{"compound": "ScRuAl", "space_group": "Cmcm", "method": "DFT-r2SCAN", "formation energy [eV per atom]": -0.6}
{"compound": "BaTe2O6", "space_group": "Cmcm", "method": "HSE06+D3", "formation energy [eV per atom]": -1.6}
{"compound": "TiTaC2 (titanium tantalum carbide)", "space_group": "R-3m", "method": "DFT-r2SCAN", "formation energy [eV per atom]": -0.9}
{"compound": "CoSbSe", "space_group": "P2/m", "method": "DFT (LDA)", "formation energy [eV per atom]": -0.3}
{"compound": "Rb2PdP2 (rubidium palladium phosphide)", "space_group": "Cmcm", "method": "r2SCAN+rVV10", "formation energy [eV per atom]": -0.6}
{"compound": "Ca3Ga3Si2 (calcium gallium silicide)", "space_group": "Cmcm", "method": "DFT-r2SCAN", "formation energy [eV per atom]": -0.5}
{"compound": "CdAs2O6", "space_group": "P-31m", "method": "DFT-r2SCAN", "formation energy [eV per atom]": -1.4}
{"compound": "Sn7MoO16 (tin molybdenum oxide)", "space_group": "P-1", "method": "DFT-r2SCAN", "formation energy [eV per atom]": -1.8}